Simulation summary

At the DFT-HSE06 level, Ga on Si's site next to N on O's site in alpha-quartz SiO2 (P3221) (charge 0, spin 1, about C1 symmetry, nucleus: O with 2 Si at 1.59 to 1.63 Å, 2.7 Å from the atom with the most spin) shows a net p-electron spin within the atom's projector augmented-wave sphere of 0.012 electrons.